Computed values

[r2SCAN+rVV10] sodium gallium hafnium bromide NaGaHfBr6 (P-31c, #163): electron density of states mass = 2.1 m_e, effective density of conduction states at 300 K = 7.6e+19 per cm³, distance to the next conduction band = 0.21 eV, hole mass = 0.62 m_e, hole density of states mass = 0.59 m_e, effective density of valence states at 300 K = 1.1e+19 per cm³
[DFT-r2SCAN] Sc2CoAu intermetallic (P4/mmm, #123): resistivity times mean free path along worst axis = 34.8 ×10⁻¹⁶ Ω m²
[r2SCAN+U+rVV10] magnesium iron chloride MgFe2Cl8 (C2/m, #12): mean electron mass = 24.00 m_e
[r2SCAN+U] rubidium thallium copper fluoride Rb4TlCu3F12 (Im-3m, #229): nearest neighbours (Cu–F) = 1.90 Å, nearest neighbours (Tl–F) = 2.32 Å, nearest neighbours (Rb–F) = 2.99 Å
[DFT-r2SCAN] Ta4Mo3Cr (P4/mmm): interband ε2 (3 eV) = 21, interband ε2 (5 eV) = 18
[DFT-r2SCAN] Zr2NbIn (P4/mmm): unscreened plasma energy of free electrons = 4.34 eV, least unscreened plasma energy over polarisations = 2.86 eV, lowest plasmon = 16.19 eV, sunlight absorbed by an opaque piece = 44 %, daylight through a 10 nm film = 22 %, width of hyperbolic range = 0.00 eV
[r2SCAN + spin-orbit coupling] C14H14O7Zn (P21, #4): valence spin splitting = 0.00 meV, conduction spin splitting = 0.00 meV
[DFT-r2SCAN] YScCSe (P-6m2): field gradient Vzz (Y) = 0.36 ×10²¹ V/m², field gradient's asymmetry (Y) = 0.00, field gradient Vzz (Sc) = 0.33 ×10²¹ V/m², field gradient's asymmetry (Sc) = 0.00, quadrupole coupling size (Sc) = 1.75 MHz, highest NQR line (Sc) = 0.376 MHz